Simulation summary

amorphous InGaZnO4 with 6.9 OH per nm², surface Ga atom (bonded to 4 O, and to Cl of the adsorbate; 1.0 Å below the adsorbate-free surface's top heavy atom) beside the adsorbed product of the step O-H* + TiCl4 → O-TiCl3* + HCl, coverage 0.86 per nm² / r2SCAN+rVV10 (remark: one small patch, and a learned potential made the glass; the surface is metastable, as it has a lower form; the product may have lower forms) / length of the shortest gallium–oxygen bond 1.86 Å / longest Ga–O bond 1.94 Å / Ga(surface)-Cl(adsorbate) bond distance 2.40 Å
rutile GeO2 (P42/mnm), vacancy of Ge, charge -1, spin 1/2, about Cs symmetry, nucleus: Ge with 6 O at 1.77 to 1.96 Å, 3.48 Å from the atom with the most spin, mean of 2 alike / DD-PBE0 on HSE06 geometries (remark: the state is in doubt; the isotropic part lacks core polarization) / isotropic component of the germanium-73 hyperfine tensor -0.61 MHz / ⁷³Ge axial hyperfine parameter b (defined by A∥ = a + 2b) -0.11 MHz
yttrium- and fluorine-doped TiO2 anatase (1 Y in place of titanium and 1 F in place of oxygen in 8 formula units), lowest-energy config. found, stress = 0, SG Cm / r2SCAN+rVV10 (remark: not checked against measurements) / smallest unit-cell parameter 3.776 Å / intermediate lattice parameter 3.820 Å / longest cell parameter 10.030 Å / formula-unit volume 36.17 Å3 / maximum atomic displacement from ideal positions 0.68 Å
pristine Si(001)(2×1), reaction GeH3SiH3(g) → GeH2SiH3* + H* (dissociative adsorption) at the two atoms of one dimer (bare Si and bare Si), computational cell spanning 2.36 nm^2 / transition-state theory on r2SCAN+rVV10 (remark: this method missed its lab check on barriers) / log10 of the rate constant (s⁻¹) for reaction from the adsorbed state at 800 °C 11.2 / log10 of the rate constant (s⁻¹) for reaction from the adsorbed state at 1000 °C 11.4
gas-phase dissociative ionization e⁻ + InH2(NEtMe) → InH(NEtMe) + H⁺ + 2 e⁻ / r2SCAN-D4//ωB97X-D3(BJ) (remark: not checked against measurements) / thermochemical threshold at 0 K 16.50 eV
protolytic elimination of HF from ZrF4 + HCl to form ZrClF3 in the gas phase / transition-state theory with Eckart tunneling on CCSD(T)//ωB97X-D3(BJ) (remark: the same calculation in ωB97M-V missed its lab check on rates; its basis overbinds saddles with such heavy atoms, so the barrier is probably too low) / base-10 logarithm of the limiting high-pressure rate constant k∞ in cm³ molecule⁻¹ s⁻¹ at 100 °C -15.0 / base-10 logarithm of the limiting high-pressure rate constant k∞ in cm³ molecule⁻¹ s⁻¹ at 200 °C -14.5 / base-10 logarithm of the limiting high-pressure rate constant k∞ in cm³ molecule⁻¹ s⁻¹ at 300 °C -14.1 / base-10 logarithm of the limiting high-pressure rate constant k∞ in cm³ molecule⁻¹ s⁻¹ at 400 °C -13.8
HfZrO4 (hafnium zirconium oxide) (Pc), interstitial W diffusion, an ordered alloy, path: the lowest for long-range travel along one line, charge +2 / r²SCAN (remark: a rival form or path lies close; not checked against measurements) / pressure derivative of the migration barrier, dE_m/dP -3.6 Å3 / strain derivative of the migration barrier for biaxial strain in the (001) plane (tensile positive) 211 meV/% / dE_m/dε (uniaxial stress ∥ [100], tensile ε > 0) 5 meV/%
zinc-blende BP (F-43m), Fe on B's site / HSE06 (remark: this method missed its lab check) / most positive stable charge state 1 e / q_min (lowest stable charge state) -1 e
β-Si3N4, Pb_Si center, total magnetic moment 0 μB for q = 0 and 1 μB for q = -1 / r²SCAN (remark: one charge is never the lowest (negative U)) / offset ΔQ of the potential energy curve minima for charge states 0 and -1 1.73 amu^½ Å / peak atomic displacement for the 0/-1 charge-state pair 0.17 Å
H at a Σ = 5 (001) twist boundary in fcc Ir, Γ = 1/0.74 atoms/nm² / r²SCAN (remark: only its sign was checked against measurements) / change in Griffith work of interfacial separation per solute atom (Rice-Wang, negative if embrittling), solute at the energetically preferred site on either fracture surface -1.09 eV / change in work of separation per area, solute in the most favourable surface site on either side of the fracture -0.24 J/m2
gas-phase ion-pair formation e⁻ + AlMe2(CH2SiMe3) → AlMe(CH2SiMe3)⁺ (rearranged) + CH3⁻ + e⁻ / PBE0-D3(BJ)//ωB97X-D3(BJ) (remark: not checked against measurements) / thermochemical threshold at 0 K 9.12 eV
Rh(CO)2 + HCl abstraction channel of the gas-phase H + RhCl(CO)2 reaction / CCSD(T)//ωB97X-D3(BJ) (remark: the same calculation in ωB97M-V missed its lab check on activation energies; the saddle lies below the separated products; part of the path wasn't followed, so the barrier may be higher; its basis overbinds saddles with such heavy atoms, so the barrier is probably too low) / transition-state enthalpy at 298 K (relative to the separated reactants, doublet path) -112.5 kJ/mol
aluminum and fluorine co-doped monoclinic HfO2 (P21/c) with cation-site and anion-site dopant fractions of 6.25% and 3.12% respectively, fully relaxed Hf30Al2O62F2 supercell, one special quasi-random structure / r2SCAN+rVV10 / mean static dielectric constant at fixed strain 17.3 / lowest principal clamped static permittivity ε^S 14.2 / middle principal static relative permittivity at fixed strain 18.2 / largest eigenvalue of the static dielectric tensor at fixed strain 19.4
process e⁻ + Hf(NH2)3 → Hf(NH2)2⁻ + NH2 (DEA, gas phase) / CCSD(T)//ωB97X-D3(BJ) (remark: not checked against measurements) / thermochemical threshold at 0 K 4.07 eV
In2O3 in the amorphous state, O atom (bonded to 3 In at 2.08 to 2.22 Å), quenched, defect-free, sample ID 3 / LAK on r2SCAN geometries (remark: such values missed their lab check; a learned potential made the glass) / ¹⁷O C_Q 5.11 MHz
AlCpCl2 adsorbed on Al/Sc-terminated Al3Sc(111) / rev-vdW-DF2 (remark: some starts fell apart, so it may be short-lived) / r_max(Al–Cl), adsorbate-internal bonds 2.35 Å
vacancy-compensated Ti-doped Al0.67Sc0.33N in the layered hexagonal phase, kept flat, with 6.25% Ti and 2.08% vacancies per cation site, fully relaxed Al28Sc16Ti3N48 supercell, one special quasi-random structure / r²SCAN (remark: not checked against measurements) / energy referenced to the wurtzite polymorph 42.8 meV per formula unit
α-quartz SiO2 (P3221), interstitial H next to interstitial O, charge -1, C1 symmetry, local vibrational mode: the only one, mainly a stretch of O-H / RPBE at r2SCAN's lattice / vibrational frequency in the harmonic approximation 3768 1/cm
amorphous In-Ga-Zn-O (In:Ga:Zn = 3:2:1), In atom (with a share of the trapped electrons; neighbours O at 2.11, 2.12, 2.23 and 2.63 Å; nearest metal In at 2.86 Å; 2.5 Å from the defect) at an O vacancy holding one H (charge -1; as H on metal; the missing O was bonded to 2 In and 1 Zn; nearest metals In at 2.0 Å, Zn at 2.3 Å, In at 2.5 Å, Ga at 2.8 Å and Ga at 3.4 Å) / LAK on r2SCAN geometries (remark: such values missed their lab check, which had only other elements; a learned potential made the glass; it may ionize in a larger cell; metals trap two of the electrons, and in HSE06 such forms are almost never as stable as charge +1) / C_Q(¹¹⁵In) -343 MHz / quadrupolar asymmetry 0.56
inward diffusion of N at the Ta(110) surface, 1.6 N atoms/nm², from its most stable site on the surface to that up to 2.15 Å deep / BEEF-vdW on rescaled rev-vdW-DF2 geometries / ZPE-uncorrected overall barrier 1.45 eV
intermetallic RuAl (Pm-3m), [111] compression with full transverse and shear relaxation / r²SCAN (remark: past the first instability in r2SCAN) / (V − V0)/V0 at 24% strain in compression -12.1 % / (V − V0)/V0 at 26% strain in compression -13.1 % / (V − V0)/V0 at 28% strain in compression -14.3 % / (V − V0)/V0 at 30% strain in compression -15.5 %
Zn-Zr co-doped wurtzite AlN with 16.7% Zn and 16.7% Zr on the cation sites, (0001) film, +3% epitaxial strain, one Al32Zn8Zr8N48 SQS supercell, single-domain state / r2SCAN+rVV10 (remark: not checked against measurements) / e33 2.92 C/m2 / e31 -0.47 C/m2 / e15 -0.12 C/m2 / effective thin-film piezoelectric coefficient e31,f -2.12 C/m2
gas-phase dissociative ionization e⁻ + Ir(allyl)(CO) → Ir(allyl) + CO⁺ + 2 e⁻ / B2GP-PLYP-D3(BJ)//ωB97X-D3(BJ) (remark: not checked against measurements) / thermochemical threshold at 0 K 16.73 eV
a-HfO2 with an OH site density of 6.7 sites/nm², HfCl4 adsorbed on a full inhibitor layer of bis(dimethylamino)dimethylsilane (bound by SiMe2(NMe2)2 + H* → SiC4H12N* + C2H7N; 1.7 per nm²), 1.19 nm² periodic slab, gas held at 10 Pa / transition-state theory on ωB97M-V//r2SCAN+rVV10 (remark: not checked against measurements; one patch of a glass that a learned potential made; with estimated vibrations) / log10 of the equilibrium fractional coverage by the intact molecule at 250 °C, ignoring reactions 0.0